DFT results

r²SCAN gives Ru$_{7}$IrO$_{16}$ [Immm, no. 71] a V/N of 10.5 A^3/atom.

the Boltzmann equation for a metal (r2SCAN, scaled by Ziman's formula, with PBEsol's spin-orbit correction) gives HfZr$_{3}$N$_{4}$ [P$\bar{3}$m1, no. 164] (spin-orbit: if heavy) a phonon-limited resistivity at 77 K from the Ziman formula (r2SCAN, including any spin-orbit correction) of 2.41 μΩ-cm.

r2SCAN, Reuss's bound at 300 K gives CuAl2-type Ta$_{2}$Ni a bulk modulus (Reuss bound) at 300 K calculated with r²SCAN of 225.9 GPa.

r2SCANh gives Au$_{4}$SiO$_{8}$ [P$\bar{4}$m2, no. 115] a high-frequency dielectric constant of 5.36, a frequency of the softest optical mode at the Brillouin-zone center of 82 cm⁻¹ and a highest Γ-point phonon frequency including LO–TO splitting of 930 cm⁻¹.